Calculations on the reaction Mo(CH2CHCH)Cp(CO)2* → MoCp(CO)2* + CH2CHCH* on Mo(110) with rev-vdW-DF2 yield a Mo-C bond length in the transition state (breaking bond) of 3.54 angstrom, an abs(ν_imag) at the TS, rigid slab of 178 cm⁻¹, a net Bader charge of the adsorbate at the transition state of -2.89 e and a zero-point vibrational energy correction to the forward reaction barrier of -0.05 eV.